First-principles data

single Al atom on freestanding monolayer 1H-WS<sub>2</sub> with a V_W defect, in its adsorbed configuration by r2SCAN+rVV10 → Bader charge of Al 2.39 e, shortest Al-S distance 2.41 Å
AlN(0001), with NH2 on three in four of the top Al atoms and NH3 on the rest, bis(acetylacetonato)dioxomolybdenum adsorbed, 1.00 nm² cell by HSE06-D3(BJ)//r2SCAN+rVV10 (remark: not checked against measurements; crowded by its periodic images; the polar slab has an unscreened field) → molecular adsorption energy (negative if bound) -1.09 eV
LaIr<sub>4</sub>B<sub>4</sub> in P4<sub>2</sub>/n, after r2SCAN structural relaxation by r2SCAN + SOC + Boltzmann transport with a constant mean free path (remark: the same calculation in r2SCAN missed its lab check; so anisotropic that a polycrystal's value can lie far from the mean) → ordinary weak-field Hall coefficient at 295 K (negative if electron-like) (field along a) 6.44 ×10⁻¹⁰ m³/C, ordinary weak-field Hall coefficient at 295 K (negative if electron-like) (field along c) -30.4 ×10⁻¹⁰ m³/C, ordinary weak-field Hall coefficient at 295 K (negative if electron-like) (averaged over directions) -5.83 ×10⁻¹⁰ m³/C
RhCl(CO)(a) → RhCl(a) + CO(a) on chlorine-precovered rhodium (111) at 3.0 Cl nm⁻², 1.01 nm² of surface per periodic cell by r2SCAN+rVV10//rev-vdW-DF2 (remark: this method puts whole depositions too far uphill; the slab's lower magnetic state isn't used) → reaction energy (each species adsorbed separately) 0.58 eV
gas-phase reaction Ir(hfac)(C2H4)2 + H2 → IrH(C2H4)2 + Hhfac, hfac: hexafluoroacetylacetonato by transition-state theory on CCSD(T)//PBE0-D3(BJ) (remark: not checked against measurements; the saddle lies below the separated products; oxidative addition wasn't searched) → log10 of the rate per molecule in s⁻¹ under 100 Pa of the co-reactant (200 °C) -8.1, log10 of the rate per molecule in s⁻¹ under 100 Pa of the co-reactant (300 °C) -5.9, log10 of the rate per molecule in s⁻¹ under 100 Pa of the co-reactant (400 °C) -4.3
a vacancy of Se beside a vacancy of Se across the layer in free-standing monolayer GeSe (puckered) by rev-vdW-DF2 (remark: the same atoms are lower as another defect; not checked against measurements) → formation energy when neutral (from solid Se) 3.24 eV, formation energy when neutral (Ge-rich) 2.66 eV, formation energy when neutral (Se-rich) 3.24 eV
Au in Fm-3m, unsupported nanowire of diameter 0.55 nm with its axis along [110], made, periodic cell of 4 atoms, current parallel to the wire, at 300 K by PBEsol + non-self-consistent spin-orbit coupling on rescaled r2SCAN geometries (remark: not checked against measurements) → ballistic conductance (Fermi level shifted by -0.2 eV) 2.96 G₀, ballistic conductance (Fermi level shifted by -0.1 eV) 3.00 G₀, ballistic conductance (Fermi level shifted by +0.1 eV) 3.00 G₀, ballistic conductance (Fermi level shifted by +0.2 eV) 3.03 G₀
gas-phase DEA reaction HfFCl<sub>3</sub> + e⁻ → HfFCl<sub>2</sub>⁻ + Cl by ωB97M-V//ωB97X-D3(BJ) (remark: not checked against measurements) → thermochemical threshold energy at 0 K 3.92 eV
amorphous SiO<sub>2</sub> surface with an OH density of 4.1 nm⁻², inhibitor layer of benzotriazole (bound by benzotriazole + OH* → C6H4N3* + H2O), cell footprint 1.45 nm² by r2SCAN+rVV10 (remark: this method missed its lab check on layers' densities and losses; one patch of a glass that a learned potential made; the slab has a lower form) → reaction energy per added molecule (from 0 to 0.7 per nm²) 0.12 eV, reaction energy per added molecule (from 0.7 to 1.4 per nm²) 0.18 eV
fourth transition state in the aqueous cleavage of the Si-N bond of Si(NHSiH3)2(OH)-NHSiH3 (a cluster model of silicon nitride) by water (helped by NH3), 3 further explicit waters, etchant at 1 mol/L, associative path; at this point: Si-N breaks by B3LYP-D4/C-PCM → Si-N distance (bond to the leaving group) 2.398 Å, magnitude of the imaginary frequency 112 cm-1
product complex of the gas-phase reaction CoCp(CO)2 + Si(NH2)4 → Co(NHSi(NH2)3)(CO)2 + CpH, singlet; second reactant: a molecular model of an amino group; surface modeled: silicon nitride by ωB97M-V//ωB97X-D3(BJ) (remark: not checked against measurements) → enthalpy at 298 K relative to the separated reactants 84.3 kJ/mol
H/Si(001)-(2×1), reaction GeH4(g) + H* → GeH3* + H2(g) (exchange with a surface group; the molecule's Ge atom gives one of its own H atoms to the leaving group, and takes the surface's) at a surface Ge atom next to Si, cell cross-section 2.36 nm² parallel to the surface by ωB97M-V//r2SCAN+rVV10 with a CCSD(T) cluster correction (remark: not checked against measurements) → adsorption energy before reaction (negative if bound) -0.26 eV, reaction energy (from the separated reactants to the separated products) -0.44 eV, reaction energy (from the separated reactants to the adsorbed products, before desorption) -0.47 eV, desorption energy of the gaseous product 0.03 eV
Ge(100)-2×1 surface saturated with H–Ge–Ge–OH dimers, all oriented the same way within a row, Hf atom (in C9H24HfN3; bonded to 3 N, and to O of the surface) of the adsorbed product of the step O-H* + Hf(NEtMe)4 → O-Hf(NEtMe)3* + HNEtMe, coverage 0.78 × 10¹⁴ cm⁻² by PBEsol ΔSCF on r2SCAN+rVV10 geometries (remark: its lab check passed, but had no case like this; its calibration, in a metal, may not carry over; the product may have lower forms; less sure for a transition metal in a compound) → core-level Hf 4f7/2 binding energy (from the vacuum level of the adsorbate-free surface, calibrated to one measured line) 19.66 eV
amorphous silicon oxycarbide with 9% C and without H, containing one interstitial Ga atom, total charge +1, sample mean over the set of cells by r2SCAN+rVV10 on r2SCAN geometries (remark: not checked against measurements; the glass is a bond-switching model) → barrier to migrate 10 Å from its lowest site 0.49 eV
gas-phase ion-pair formation e⁻ + Mo(iPr)F5 → Mo(iPr)F4⁺ (as loosely held pieces) + F⁻ + e⁻ by B2GP-PLYP-D3(BJ)//ωB97X-D3(BJ) (remark: not checked against measurements; a ground state's spin is unsure; DFT may falsely share the charge between the ion's pieces) → thermochemical threshold energy at 0 K 8.71 eV
Hf<sub>0.5</sub>Zr<sub>0.5</sub>O<sub>2</sub>:La (Pca2₁, 6.25% cation-site substitution, 1.56% of O sites vacant for charge balance), ε<sub>biax</sub> = -2%, (001) film, one Hf<sub>15</sub>Zr<sub>15</sub>La<sub>2</sub>O<sub>63</sub> SQS, monodomain, axes: 1 long, 3 along P (P = 0 in fluorite) by r²SCAN (remark: not checked against measurements) → piezoelectric constant e31 -1.21 C/m², piezoelectric constant e32 -2.04 C/m², piezoelectric constant e15 -0.08 C/m², piezoelectric constant e24 0.78 C/m²
Ni_i in amorphous SiO<sub>2</sub>, charge state -1, E<sub>F</sub> at midgap, averaged over the lowest-energy site of each cell by PBEsol on r2SCAN geometries (remark: not checked against measurements; a learned potential made the glass) → solution energy (against bulk Ni) 4.91 eV, solution energy (against a free Ni atom) -0.55 eV
native copper oxide modeled as Cu<sub>2</sub>O(100) with 5.6 bridging OH nm⁻², reaction HfCl4 → HfCl3* + Cl* at a full inhibitor layer of (dimethylamino)trimethylsilane (bound by SiMe3(NMe2) + H* → SiC3H9* + C2H7N; 2.8 per nm²), less one molecule per cell,, cell footprint 1.43 nm² by r2SCAN+rVV10 (remark: not checked against measurements; from a constrained structure, not a true saddle) → transition-state energy (relative to the separated reactants) -1.40 eV, activation barrier (from the adsorbed state) 0.32 eV, shift of the transition-state energy by the inhibitor (inhibited less uninhibited surface, each at its best site) -0.17 eV
wurtzite AlN with Sc on 16.7% of the cation sites, (0001) film at -1% biaxial strain, one quasi-random Al40Sc8N48 cell, uniform polarization reversal through the layered hexagonal structure by r2SCAN+rVV10 → volume per cation site (at the transition state) 19.29 Å³, c/a ratio (at the transition state) 1.428, theoretical band gap (at the transition state) 2.41 eV
ZrO<sub>2</sub> (tetragonal, P42/nmc) with [La] = 12.5% of cation sites, compensating [V_O] = 3.12% of O sites and the dopants filling consecutive cation planes normal to the FE-phase b axis one by one, Zr<sub>28</sub>La<sub>4</sub>O<sub>62</sub> periodic cell, no epitaxial constraint, relaxed lattice by r2SCAN+rVV10 (remark: this method missed its lab check; the tetragonal cell is distorted, and is tetragonal only on average) → energy relative to the polar Pca21 phase -37.7 meV per formula unit
LiTaO<sub>3</sub> in R3c, LiNbO<sub>3</sub>-type phase, under pure shear stress on (0001) along [-1100] by PBEsol → true shear stress (at 1.4% shear strain) 1.32 GPa, true shear stress (at 3.5% shear strain) 3.37 GPa, true shear stress (at 7% shear strain) 6.77 GPa, true shear stress (at 10.5% shear strain) 9.77 GPa, true shear stress (at 14% shear strain) 12.1 GPa, true shear stress (at 15.8% shear strain) 12.6 GPa
Ga<sub>2</sub>O<sub>3</sub> in the amorphous state, H atom (of a hydroxyl; nearest O at 0.974 and 2.20 Å; its O has Ga at 2.01 Å (which has 5 O), Ga at 2.07 Å (5 O)) at interstitial H (charge +1; as a hydroxyl; nearest metals Ga at 2.5 Å, Ga at 2.6 Å, Ga at 2.6 Å, Ga at 3.2 Å and Ga at 3.3 Å) by r²SCAN (remark: such values missed their lab check, which had only other elements; a learned potential made the glass) → quadrupole coupling C_Q of ²H 0.274 MHz, field-gradient asymmetry η 0.02
H segregated to the Σ3 (111)[1-10] symmetric tilt GB in body-centred cubic Mo, 1.45 solutes per nm² of boundary by r²SCAN (remark: this method missed its lab check) → segregation energy from its most stable site in bulk Mo (negative if bound) (most stable site) -0.94 eV
wurtzite AlN with In on 25% of the cation sites, with the dopants confined to every second basal plane, stress-free, Al36In12N48 cell by r2SCAN+rVV10 (remark: this method missed its lab check) → electromechanical coupling kt² 4.3 %
In-Ga-Zn oxide (amorphous, 1:2:1 metal atomic ratio), Zn atom (bonded to 4 O; 3.99 Å from the defect) at an O vacancy holding one H (charge +1; as H on metal; the missing O was bonded to 3 Ga; nearest metals Ga at 1.7 Å, Ga at 2.7 Å, Zn at 3.2 Å, Ga at 3.3 Å and Zn at 3.5 Å) by r²SCAN (remark: such values missed their lab check; a learned potential made the glass) → quadrupole coupling C_Q of ⁶⁷Zn 37.9 MHz, field-gradient asymmetry η 0.29
InGaZnO<sub>4</sub> in P2/m, Vac<sub>In</sub>, ordered cation sublattice, most stable configuration taken separately for each charge state by HSEsol (remark: not checked against measurements) → lowest principal value of the elastic dipole (positive if it expands the crystal) (charge -3, Fermi level at the valence band top) -0.8 eV, middle principal value of the elastic dipole (positive if it expands the crystal) (charge -3, Fermi level at the valence band top) 2.7 eV, highest principal value of the elastic dipole (positive if it expands the crystal) (charge -3, Fermi level at the valence band top) 4.7 eV
MoCl2 adsorbed on Si-terminated hexagonal MoSi2(10-11) by rev-vdW-DF2 (remark: a bond is so stretched that an adsorbate may be little more than its pieces; some starts fell apart, so it may be short-lived) → net Bader charge on the adsorbate -0.76 e, work function change on adsorption (one adsorbate per 1.07 nm²) 0.21 eV, highest harmonic wavenumber of the adsorbate 382 cm-1
amorphous In-Ga-Zn oxide (In:Ga:Zn = 1:3:2), O atom (neighbours Ga at 1.86 Å (which has 4 O), Zn at 1.94 Å (4 O), Zn at 1.94 Å (4 O), In at 2.40 Å (4 O); 3.03 Å from the defect) at an O vacancy (charge +1; the missing O was bonded to 2 In and 1 Ga; nearest metals In at 1.6 Å, In at 2.3 Å, Ga at 2.8 Å, Zn at 3.3 Å and Ga at 3.4 Å) by r²SCAN (remark: not checked against measurements; a learned potential made the glass; this form is never the stable one in HSE06) → isotropic ¹⁷O hyperfine coupling -46.6 MHz, principal ¹⁷O hyperfine value (smallest in size) -36.4 MHz, principal ¹⁷O hyperfine value (middle in size) -36.5 MHz, principal ¹⁷O hyperfine value (largest in size) -66.7 MHz
pristine TiN (100) facet, intact adsorbed NEt3, coverage 0.86 × 10¹⁴ cm⁻² by r2SCAN on r2SCAN+rVV10 geometries → work function with the adsorbate 2.05 eV
threefold-coordinated Si with two C and one N neighbours and an unpaired dangling bond, near the nitrided SiO$_{2}$/4H-SiC(11$\bar{2}$0) interface, 0.6 Å into the 4H-SiC from interface 2, total charge 0, reaction: Si-H + H2O → Si-OH + H2 by r2SCAN + transition-state theory with a kT/h prefactor (remark: one path at one site in one model; an end point may not be fully relaxed; not checked against measurements) → log10 of the zero-point-corrected forward rate per second (at 125 °C) 8.3, log10 of the zero-point-corrected forward rate per second (at 400 °C) 10.4, log10 of the zero-point-corrected reverse rate per second (at 125 °C) -19.8, log10 of the zero-point-corrected reverse rate per second (at 400 °C) -6.2
dissociation of CHI<sub>3</sub> into CI<sub>3</sub> and H in the gas phase by B2GP-PLYP-D3(BJ)//ωB97X-D3(BJ) (remark: not checked against measurements) → bond dissociation energy at 0 K 3.79 eV
tungstenite (WS<sub>2</sub>) in P6<sub>3</sub>/mmc, C<sub>S</sub>, 2H phase, experimental lattice constants, charge state 0, C_3v symmetry by HSE06 → mean distance from C to 3 W neighbours (for the defect's C) 2.014 Å